Calculated properties

Within r2SCAN meta-GGA, AgHg2GaS4 in I-42m, no. 121 (remark: signs depend on the cell's orientation) is found to have a piezoelectric stress coefficient (e14) of -0.73 C/m² and a piezoelectric stress coefficient (e36) of -0.32 C/m².